Computed values

Q: What does rVV10 give for a substitutional Sb impurity at the S site (site 2 of 3) in ordered GeS0.375Se0.625 (space group #6) (1/6 substitution) (remark: doubtful)?
A: The substitutional energy is 1.47 eV.